Simulation summary

Crystal, Symmetry, System, Functional, Result
SrCaBr₂, "R3̄m, no. 166", -1.5% axial strain in the [11̄00] direction, PBEsol, calculated band gap 0.00 eV
BaPtZn, P63/mmc, -1% uniaxial strain along [11-20], HSE06, volume 26.3 Å³ per atom
AgInSn₂, "P4/mmm, no. 123", -, RPA@r2SCAN, formation energy 0.08 eV per atom
RuRh₃Al₄, "P4/mmm, no. 123", cell parameters taken from RuCo₃Al₄, LDA, calculated band gap 0.00 eV